First-principles data

Task: estimate the PBEsol result for the band of the rock of CH3 bonded to Ge (2 modes per cell) at the reacting site before the step CH3* + H* → CH4(g) (at two bonded surface atoms (Ge-CH3 and Ge-H)) on otherwise H-covered Si(110) (1.3 nm² cell) (remark: not checked against measurements; rough, from few k-points).
Answer: infrared intensity per cell, sum of the two in-plane polarizations 220 km/mol